Simulation summary

InSc2C MAX phase was studied in r²SCAN+rVV10, where its ΔEf equals -0.69 eV/atom.

Within r2SCAN, Rh2FeSe4 (C2/m, No. 12) is found to have a total magnetic moment per atom of 0.00 Bohr magnetons per atom.

SrBPO5 (P3121) was studied in r2SCAN, where its lattice thermal conductivity along the most conductive direction at 300 K (BTE, r2SCAN) equals 3.31 W/(m K).

InCo2Y2 (Cmmm, No. 65) was studied in r2SCAN, where its hyperbolic bandwidth equals 0.00 eV, its C*ab equals 2, its perceptual lightness L* equals 76, its colour coordinate a* equals 2, its CIE 1976 colour parameter b* equals 0.0 and its minimum principal-axis plasma energy ħω_p,min equals 2.27 eV.

The (001) surface plane of silver metasilicate (Ag2SiO3) (P212121, No. 19) was studied in PBEsol, where its specific surface energy equals 0.68 J/m².

PuB2C (R-3m) was studied in r²SCAN, at 300 K with vibrations, where its phonon-corrected volume V at 300 K from the r2SCAN meta-GGA equals 11.60 A^3/atom.

Within r²SCAN+rVV10, the (110) surface plane of AlSb2Te (P4/mmm, No. 123) is found to have a work function φ of 4.15 eV.

Within vdW-DF-cx, Tl3Ca7O2 (Cmmm, No. 65) is found to have a ΔEf of -1.32 eV/atom.

UNbC2 (R-3m) was studied in r2SCAN, where its incompressibility equals 217 GPa.

The (10-11) surface plane of Pd2Sr3 (R-3, No. 148) was studied in r²SCAN+rVV10, where its specific surface energy equals 0.65 J/m².

Within Boltzmann equation in r²SCAN+rVV10, with Al's mass set to 40, zinc blende aluminum antimonide (temperature: 300, mass of: Al, mass: 40.0) is found to have a relative coherence contribution to the lattice thermal conductivity at 300 K (BTE, r2SCAN, one element's mass changed) of 0.35 %, a relative weight of four-phonon processes in the scattering of heat-conducting phonons at 300 K after changing the mass of one atomic species (r2SCAN Boltzmann transport) of 24.1 %, a phonon mean free path at 50% cumulative lattice thermal conductivity at 300 K (BTE, r2SCAN, one element's mass changed) of 621.6 nm, a κL along a at 300 K (BTE, r2SCAN, one element's mass modified) of 59.02 W/(m K), a r2SCAN lattice thermal conductivity κ_lat in the b direction at 300 K from the Boltzmann transport equation with one element's mass altered of 59.02 W/(m K) and a lattice thermal conductivity along the c axis at 300 K (BTE, r2SCAN, one element's mass modified) of 59.02 W/(m K).

pyrophanite (manganese titanate) was studied in r²SCAN+U, where its frequency of the lowest-lying optical mode equals 164 cm-1.